crystal; system; functional; surface energy [J/m²]
wurtzite AlN(10-10) surface; 13.6 Å slab; MEAM (force field); 1.61